Computed values

Q: What does DFT-r2SCAN give for a (110) slab of Zn5Sc4Sr (about 7 Å thick, orientation given in the ordered crystal's axes, with barium in place of the outermost strontium)?
A: The D(E) averaged from about 0.2 eV below to about 0.2 eV above EF is 0.760 states/eV per atom.

Q: What does DFT-HSE06 give for a Sn2Pd4La(101) slab (No. 140) (t_film = 14.6 Å)?
A: The D(E) averaged from about 0.2 eV below to about 0.2 eV above EF is 0.412 states/eV per atom.